At the HSE06+D3 level, chalcopyrite copper gallium sulfide shows a magnetic moment of 0.00 Bohr magnetons per atom.
At the r2SCAN+rVV10 level, BiCuTe2 (space group P-3m1) shows a magnetic moment of 0.00 Bohr magnetons per atom.